Q: What does DFT (r2SCAN) give for a neutral boron antisite on the rhodium site in Rh3MgB (Pm-3m, #221) (pure-element reservoirs, 35-atom supercell)?
A: The formation energy E_f is 0.38 eV.

Q: What does MACE-MPA-0 (machine-learned potential) give for a neutral silver vacancy in AgY4 (I4/mmm, #139) (25-atom supercell, Ag-rich conditions)?
A: The formation energy E_f is 1.30 eV.

Q: What does DFT (r2SCAN) give for a neutral tungsten antisite on the niobium site in AlWNbTi (F-43m, #216) (pure-element reservoirs, 32-atom supercell)?
A: The formation energy E_f is 0.47 eV.

Q: What does r2SCAN+D3(BJ) give for a neutral oxygen vacancy in Sn2ZrO6 (P-31m, #162) (pure-element reservoirs, 27-atom supercell)?
A: The formation energy E_f is 4.49 eV.